Calculated properties

Compound, Symmetry, System, Theory, Remark, Result
clean m-HfO2(-111), -, "C atom (bonded to 3 H and C; one of 6 alike) of intact adsorbed SiH2(NHtBu)2, adsorbed at a surface density of 0.76 × 10¹⁴ per cm²", r²SCAN on r²SCAN+rVV10 geometries, "at best metastable, as a reacted form is lower", ground-state Bader charge of C -0.01 e; q_Bader(C) with the core hole (hole charge included) -1.09 e; adsorbate Bader electron gain in the core-hole state (overstates charge transfer) 0.12; range of initial-state C 1s core-level shifts among like atoms (max − min) 0.37 eV
bare GaAs(110), -, "C atom (bonded to O and 2 C) of intact adsorbed hexafluoroacetylacetone (enol), coverage 0.74 per nm²", r²SCAN on r²SCAN+rVV10 geometries, "less sure, as electrons probably drifted into a level that the hole pulls down", q_Bader(C) with the core hole (hole charge included) -0.45 e; adsorbate Bader electron gain in the core-hole state (overstates charge transfer) 0.30
hydroxyl-terminated wurtzite ZnO(0001) with bridging OH at a surface density of 5.6 nm⁻², -, "C atom (in C2H6InO; bonded to 3 H and C) of the adsorbed product of the step O-InEt2* + H2O → O-InEt(OH)* + C2H6 (earlier: InEt3 binds at O-H and loses Et as C2H6), adsorbed at a surface density of 0.92 × 10¹⁴ per cm²", r²SCAN on r²SCAN+rVV10 geometries, the slab has an unscreened polarization field; the product may have lower forms, ground-state Bader charge of C 0.00 e; q_Bader(C) with the core hole (hole charge included) -1.09 e; adsorbate Bader electron gain in the core-hole state (overstates charge transfer) 0.18
(0001)-oriented hexagonal La2O3 with a hydroxylated surface carrying 10.0 OH sites per nm², -, "C atom (in C6H16N2Zr; bonded to 2 H, N and C; one of 2 alike) of the adsorbed product of the step O-H* + O-Zr(NEtMe)3* → (O)2Zr(NEtMe)2* + HNEtMe (earlier: Zr(NEtMe)4 binds at O-H and loses NEtMe as HNEtMe), adsorbed at a surface density of 0.83 × 10¹⁴ per cm²", r²SCAN on r²SCAN+rVV10 geometries, "one of several forms of this termination; the surface is metastable, as it has a lower form; the product may have lower forms; a little less sure, as it converged slowly", q_Bader(C) with the core hole (hole charge included) -0.71 e; adsorbate Bader electron gain in the core-hole state (overstates charge transfer) 0.14
"bare NiSi (010) substrate (Pnma axes, b < a, c)", -, "C atom (bonded to N and 3 C) of intact adsorbed tBuNH2, adsorbed at a surface density of 0.89 × 10¹⁴ per cm²", r²SCAN on r²SCAN+rVV10 geometries, "the thin slab distorts; the surface is metastable, as it has a lower form; the hole is probably overscreened in this small cell", q_Bader(C) with the core hole (hole charge included) -0.73 e; adsorbate Bader electron gain in the core-hole state (overstates charge transfer) 0.37
bare MgO (100) substrate, -, "C atom (bonded to 2 F and C) of intact adsorbed hexafluorobutadiene, adsorbed at a surface density of 0.71 × 10¹⁴ per cm²", r²SCAN on r²SCAN+rVV10 geometries, "at best metastable, as a reacted form is lower; less sure, as electrons probably drifted into a level that the hole pulls down", q_Bader(C) with the core hole (hole charge included) 0.26 e; adsorbate Bader electron gain in the core-hole state (overstates charge transfer) 0.17
cubic tungsten mononitride, "Pm-3m, no. 221", "interstitial C (C_i), ground-state configuration, C adjacent to 6 W", r²SCAN, -, q_Bader(C) -1.51 e; QTAIM atomic basin volume of C 9.3 Å³
unpassivated silicon (100) in the p(2×2) tilted-dimer structure, -, "C atom (in C12H29N3Ta; bonded to 3 H and C; 1.6 Å above the adsorbate-free surface's top heavy atom; one of 2 alike) of reacted Ta(NtBu)(NEt2)3 (split into C12H29N3Ta (on Si) and C4H10N (on Si)), adsorbed at a surface density of 0.42 × 10¹⁴ per cm²", r²SCAN on r²SCAN+rVV10 geometries, other products may be lower, ground-state Bader charge of C -0.05 e; q_Bader(C) with the core hole (hole charge included) -1.13 e; adsorbate Bader electron gain in the core-hole state (overstates charge transfer) 0.17
bare TiO2 anatase (101) surface, -, "C atom (bonded to H and 2 C, and to Ti of the surface; one of 2 alike) of intact adsorbed MgCp2, adsorbed at a surface density of 0.86 × 10¹⁴ per cm²", r²SCAN on r²SCAN+rVV10 geometries, "partly dissociated, with a bond stretched by over 18%", ground-state Bader charge of C -0.22 e; q_Bader(C) with the core hole (hole charge included) -1.27 e; adsorbate Bader electron gain in the core-hole state (overstates charge transfer) 0.25
bare Cu2O(111), -, "C atom (in CH3; bonded to 3 H, and to O of the surface) of reacted AlMe2Cl (split into CH3AlCl (on Cu and O) and CH3O (with O from the slab, with no bond to the surface)), coverage 0.81 per nm²", r²SCAN on r²SCAN+rVV10 geometries, "another termination may be more stable; the surface is metastable, as it has a lower form; other products may be lower; less sure, as electrons probably drifted into a level that the hole pulls down", q_Bader(C) with the core hole (hole charge included) -0.61 e; adsorbate Bader electron gain in the core-hole state (overstates charge transfer) 0.62
bare AlN (10-10) substrate, -, "C atom (in C2H6N; bonded to 3 H and N; one of 2 alike) of reacted Ta(NMe2)5 (split into C8H24N4Ta (on Al and N) and C2H6N (on Al)), adsorbed at a surface density of 0.59 × 10¹⁴ per cm²", r²SCAN on r²SCAN+rVV10 geometries, other products may be lower, ground-state Bader charge of C 0.31 e; q_Bader(C) with the core hole (hole charge included) -0.77 e; adsorbate Bader electron gain in the core-hole state (overstates charge transfer) 0.16; range of initial-state C 1s core-level shifts among like atoms (max − min) 0.07 eV
bare TiN (100) substrate, -, "C atom (bonded to 3 H and C) of intact adsorbed HNEtMe, adsorbed at a surface density of 0.86 × 10¹⁴ per cm²", r²SCAN on r²SCAN+rVV10 geometries, the hole is probably overscreened in this small cell, q_Bader(C) with the core hole (hole charge included) -1.16 e; adsorbate Bader electron gain in the core-hole state (overstates charge transfer) 0.59
clean (1-102)-oriented α-Al2O3 surface, -, "C atom (bonded to O and 2 C; one of 2 alike) of intact adsorbed acetylacetone (enol), adsorbed at a surface density of 0.82 × 10¹⁴ per cm²", r²SCAN on r²SCAN+rVV10 geometries, "at best metastable, as a reacted form is lower", ground-state Bader charge of C 0.40 e; range of initial-state C 1s core-level shifts among like atoms (max − min) 0.25 eV
adsorbate-free Cu (111) facet, -, "C atom (bonded to 2 H and 2 C) of intact adsorbed (3-dimethylaminopropyl)dimethylindium, adsorbed at a surface density of 1.14 × 10¹⁴ per cm²", r²SCAN on r²SCAN+rVV10 geometries, "partly dissociated, with a bond stretched by over 18%; at best metastable, as a reacted form is lower", ground-state Bader charge of C 0.07 e; q_Bader(C) with the core hole (hole charge included) -1.07 e; adsorbate Bader electron gain in the core-hole state (overstates charge transfer) 0.51
bare (001) surface of C54-TiSi2, -, "C atom (bonded to 3 H and N; one of 8 alike) of intact adsorbed Ti(NMe2)4, adsorbed at a surface density of 0.64 × 10¹⁴ per cm²", r²SCAN on r²SCAN+rVV10 geometries, "the thin slab distorts; the surface is metastable, as it has a lower form; partly dissociated, with a bond stretched by over 18%", ground-state Bader charge of C 0.35 e; q_Bader(C) with the core hole (hole charge included) -0.79 e; adsorbate Bader electron gain in the core-hole state (overstates charge transfer) 0.52; range of initial-state C 1s core-level shifts among like atoms (max − min) 0.46 eV